compound, space group, case, functional, result
LiRhSe2, P-3m1, at 4 GPa, vdW-DF-cx, calculated direct band gap 0.589 eV
BaCaNH, P63mc, -, GW (G₀W₀@HSE06), calculated direct band gap 2.870 eV
Na2InBiI6, R3, -1% biaxial strain in the (0001) plane, DFT-HSE06, "calculated direct band gap 2.220 eV; hole conductivity effective mass (directional harmonic mean) 0.428 mₑ; E_strained − E_unstrained 0.496 meV/atom; average in-plane normal stress (+ tensile, − compressive) -0.160 GPa"
Ga3PAs2, I-4m2, with the lattice vectors of In3PAs2, PBE0, calculated direct band gap 0.310 eV
CaNaAuGeS4, C2, -, sX-LDA, calculated direct band gap 2.584 eV
C24H28N2O4, C2/c, at 3 GPa, r²SCAN+D3(BJ), calculated direct band gap 1.538 eV
wurtzite GeC, P63mc, -, DFT-HSE06, calculated direct band gap 4.012 eV
SnGeSSe3, P21/m, "(100) biaxial strain, ε = +3%", HSE06+D3, "calculated direct band gap 1.279 eV; E_strained − E_unstrained 19.29 meV/atom; average in-plane normal stress (+ tensile, − compressive) 4.040 GPa"
Cu4ScInAl2S4Se4, C2, "(100) biaxial strain, ε = -1%", DFT-HSE06, calculated direct band gap 2.088 eV
PbTaNO2, Imma, -, revM06, calculated direct band gap 3.559 eV
Mo3SSe5, Cm, "(001) biaxial strain, ε = +1.5%", DFT-r2SCAN, calculated direct band gap 1.496 eV
Cs3TaSe4, I-42m, -, DFT-HSE06, calculated direct band gap 3.146 eV; hole conductivity effective mass (directional harmonic mean) 2.256 mₑ
CS2, P42/mnm, at 2 GPa, DFT-HSE06, calculated direct band gap 3.365 eV
LaSO, Cmce, +2.4% shear strain between [100] and [001], evGW0@r²SCAN, calculated direct band gap 4.119 eV
Lu3IrO6, R-3, -, DFT-HSE06, calculated direct band gap 3.949 eV
Ba3ZnAs2O, P4/mmm, at 0.5 GPa, PBE0, calculated direct band gap 1.815 eV; median optical transition energy 5.707 eV